r2SCAN+rVV10 predicts that an unsupported (101) nanosheet comprising 6 cationic layers of t-ZrO₂ (P42/nmc) (indexed on a 3.6 × 3.6 × 5.2 Å cell, with 2 H2O taken up on each face, doped with 2 Al for Zr and 1 O vacancy per 45 Å² cell, dopants in the outermost cation layer) (remark: not checked against measurements; includes a lasting rearrangement of the host) has a mean effective coordination number of Al of 5.0, a mean bond length of Al of 1.855 Å, a mean Bader charge of Al of 2.51 e, a shortest distance from Al to Al of 2.91 Å, a shortest distance from Al to O vacancy of 4.38 Å and a mean change in the bond vectors far from the dopants of 0.01 Å.